We ran r²SCAN on IrTl$_6$O$_{12}$ [R-3] (remark: the magnetic order is undecided) and found that its largest local moment is 1.08 μB, its μ_0M_s is 0.14 T and its magnetic energy difference ΔE = E$_{other}$ − E$_{FM}$ (lowest-energy other order) is 1 meV per magnetic atom.

We ran r²SCAN+rVV10 on Mo$_4$MnCoNiB$_7$N$_7$Se$_2$S$_6$Cl$_6$ [P-3] and found that its largest local moment is 4.48 μB, its μ_0M_s is 0.00 T and its magnetic energy difference ΔE = E$_{other}$ − E$_{FM}$ (lowest-energy other order) is -3 meV per magnetic atom.

We ran r²SCAN+rVV10 on SiN$_2$O$_7$ [P1] (remark: the magnetic order is undecided) and found that its largest local moment is 0.57 μB and its μ_0M_s is 0.00 T.

We ran r²SCAN on BiCuO3 [R3c] and found that its largest local moment is 0.75 μB, its μ_0M_s is 0.00 T and its magnetic energy difference ΔE = E$_{other}$ − E$_{FM}$ (lowest-energy other order) is -116 meV per magnetic atom.